DFT results

1. SrSn2Se3, (010) film, about 11 Å thick (on the ordered crystal's own axes), with S for the outermost Se: PBEsol CBM depth below vacuum 3.42 eV
2. In2Al2BAs5 (R3m), (11-20) surface, 8.0 Å film: HISS CBM depth below vacuum 3.83 eV
3. LaHS2 (P21/m), (010) surface, 13.2 Å film: HSE06 CBM depth below vacuum 2.44 eV
4. ZrO2, (110) film, about 7 Å thick, with Hf for the outermost Zr: PBEsol CBM depth below vacuum 2.59 eV
5. YbBr2 (Pnnm), (001) surface, 10.6 Å film: r²SCAN (remark: 4f levels left out) CBM depth below vacuum 1.86 eV
6. SnZnSe2 (P63mc), sheet, 1 layer: HISS (remark: doubtful) CBM depth below vacuum 5.00 eV
7. BaMnAs2O8 (C2/m), (100) surface, 4.0 Å film: r2SCAN+rVV10 (remark: not the ground state) CBM depth below vacuum 6.48 eV
8. Pt2Se3Te (C2/m), sheet, 1 layer: LDA CBM depth below vacuum 4.43 eV